When the (100) KLiZnTe2 surface in #119 (4.3 Å thin film) is calculated with HSEsol, the CBM depth below vacuum is 2.40 eV.
We ran r2SCAN+rVV10 on the (100) NaMg2AlSe4 surface in #121 (15.7 Å thin film) and found that its CBM depth below vacuum is 3.80 eV.
When the (100) HgSe surface in #31 (3.9 Å thin film) is calculated with hybrid DFT (HSE06), the CBM depth below vacuum is 3.80 eV.
When the (001) surface of Sr2CuP2O8 in C2/m (6.3 Å film) is calculated with DFT (PBEsol) (remark: not the ground state), the CBM depth below vacuum is 4.93 eV.
When the (010) RuPSe surface in #14 (5.9 Å thin film) is calculated with DFT (PBEsol), the CBM depth below vacuum is 4.72 eV.
Experiment gives LiI (Fm-3m) an electron affinity of 1.4 eV. We ran sX-LDA on the (110) LiI surface in #225 (8.4 Å thin film) and found that its CBM depth below vacuum is 2.39 eV.
We ran HSE06+D3 on a sheet of CuC4NH3I in P-1 (2 layers) and found that its CBM depth below vacuum is 3.20 eV.
When the (11-20) BaLaNO surface in #160 (11.3 Å thin film) is calculated with hybrid DFT (HSE06), the CBM depth below vacuum is 0.99 eV.